According to PBEsol, trigonal Ga3AlIn2N6(10-10) surface (P31m, #157) (14.8-Å-thick slab) has a valence band maximum below the vacuum level of 5.48 eV.
At the PET-MAD-S 1.6 (machine-learned potential) level, orthorhombic Na4CrSO8 (Amm2, #38) shows an ω_max(Γ) of the simulation cell of 1128 cm-1 and a ΔE_mix vs. Cmcm Na2CrO4 and Cmcm Na2SO4 of 2.786 meV/atom.
According to PBE, Ge at the Ga position in rhombohedral In3GaAlN5 (R3m, #160) (1/4 substitution) has a calculated electronic gap between occupied and empty levels of 0.000 eV.
According to r2SCAN, monoclinic Cd3ZnS2Se2(010) surface (Cm, #8) (10.4-Å-thick slab) has a calculated Eg (direct) of 1.871 eV.
At the optB88-vdW level, a two-dimensional (2D) nanosheet of tetragonal Ca2FeO3Cl (P4/nmm, #129) (1 monolayer) shows a work function Φ of 4.99 eV.
At the PBEsol level, orthorhombic HfSnS4(110) surface (Imma, #74) (5.1-Å-thick slab) shows a mean nearest-neighbor separation of 2.399 angstrom, a geometric slab thickness excluding atomic radii of 3.487 angstrom and a minimum interatomic distance of 2.367 angstrom.
According to PBE, monoclinic ordered Ga0.5Al0.5N(010) surface (Cm, #8) (6.3-Å-thick slab) has a calculated Eg (direct) of 2.207 eV.
At the WC level, monoclinic Pd3Pt5Ge4Si4 (Cm, #8) shows a density of electronic states g(E) within roughly 0.4 eV on either side of the Fermi level of 0.279 states/eV per atom.
At the PBEsol level, tetragonal ordered Sc0.6In0.4N(110) surface (I4/mmm, #139) (4.5-Å-thick slab) shows a valence band maximum below the vacuum level of 4.08 eV.
At the PBE+rVV10L level, P substituting for C in C (Fmmm) (1 in 48) (remark: doubtful: it includes the strain energy of another functional's geometry) shows a substitutional energy of 3.46 eV.
At the PBEsol level, monoclinic B4N3P (Cm, #8) shows an a of 5.980 angstrom, a unit-cell edge length b of 2.565 angstrom and a cell length c of 9.259 angstrom.
At the LDA level, As substituting for Sn in alpha-Sn (Fd-3m) (1 in 32) (remark: doubtful) shows a density of electronic states g(E) within roughly 0.4 eV on either side of the Fermi level of 0.124 states/eV per atom.